| compound | space group | system | functional | remark | result |
|---|---|---|---|---|---|
| Cd<sub>3</sub>Ga<sub>2</sub>HfO<sub>8</sub> | P1, no. 1 | Ag<sub>Cd</sub> defect (site 3 of 3), substituted fraction x = 1/6 | DFT-PBEsol | doubtful: it relaxed to a cell whose proportions differ from the given one's by over 8% | substitution energy 2.6 eV |
| MgCd4S2Te3 | R3m | - | PET-OMAD-S+D3(BJ) (machine-learned potential) | without LO-TO splitting | highest-frequency Γ mode without LO–TO splitting 371 cm-1 |
| WPd<sub>4</sub>Au | Pmmm, no. 47 | (110) surface, d<sub>slab</sub> = 9.1 Å | DFT-r2SCAN | - | average nearest-neighbour interatomic distance 2.650 Å; slab thickness between the outermost nuclei 7.014 Å; shortest interatomic distance 2.508 Å |
| Sc<sub>2</sub>BiO<sub>2</sub> | I4/mmm, no. 139 | (101) surface, d<sub>slab</sub> = 7.0 Å | DFT-HSE06 | - | computed band gap E<sub>g</sub> 0.0 eV |